Simulation summary

- rhombohedral ordered MgSe₀.₂₅Te₀.₇₅ (R3m, rhombohedral): DSH computed smallest direct gap 3.539 eV
- orthorhombic Al₃PAsSb (C222, orthorhombic), -3% uniaxial strain along [010], other dimensions held: GW (G₀W₀@r²SCAN) computed smallest direct gap 1.827 eV
- orthorhombic LuTaO₄ (Cmcm, orthorhombic), on the lattice of LuVO4: r²SCAN computed smallest direct gap 4.776 eV
- tetragonal MgGa₂SiN₄ (I-42m, tetragonal), at 6 GPa: DD-r²SCANH computed smallest direct gap 5.387 eV